Within GAM, a neutral Ti-on-Bi antisite defect in TiBiSe2 (space group P-6m2) (36-site supercell) (remark: doubtful) is found to have a net spin moment of the cell of 9.037 μB.